First-principles data

HSE06+D3(BJ) run on InGaBr6 (space group C2) finished: electron effective mass = 0.91 mₑ
PBEsol run on CaHfO6Sc2 (space group R-3) finished: electron effective mass = 1.47 mₑ
PBEsol run on AgBi2Sc3Se8 (space group R3m) (remark: doubtful) finished: electron effective mass = 1.08 mₑ
HISS run on Cl4CsGeRb (space group I4mm) finished: electron effective mass = 0.29 mₑ
r2SCAN+D4 run on ZnMg3SeTe2S (space group Pm) finished: electron effective mass = 0.21 mₑ
HSE06 run on AlPSeZn (space group R3m) finished: electron effective mass = 0.35 mₑ
r2SCAN run on Ca2Zn2OSe2F2 (space group I4/mmm) (remark: doubtful) finished: electron effective mass = 0.37 mₑ
mTASK run on LiMg2Se4Tl (space group Cm) finished: electron effective mass = 0.24 mₑ
r2SCAN+D4 run on Ca2O6SrTe (space group R-3) finished: electron effective mass = 0.50 mₑ
vdW-DF-C09 run on As2CuLiSr2 (space group P-6m2) finished: electron effective mass = 0.07 mₑ
LDA run on Ge2P3SbZn2 (space group C2) (remark: doubtful) finished: electron effective mass = 0.08 mₑ
r2SCAN run on ordered Mg0.75Hg0.25O (space group P3m1) finished: electron effective mass = 0.32 mₑ
r2SCAN run on AgMgRbTe2 (space group I-4m2) finished: electron effective mass = 0.19 mₑ
HSE06 run on In2AlNP2 (space group I-4m2) finished: electron effective mass = 0.12 mₑ
r2SCAN run on Cu3GaIn2O6 (space group C2/m) finished: electron effective mass = 0.49 mₑ
PBEsol run on CaCdF6Hg (space group Imm2) finished: electron effective mass = 0.47 mₑ